Simulation summary

Within rev-vdW-DF2, MgCd₃S₄ (P4̄3m) is found to have a calculated smallest direct gap of 1.499 eV.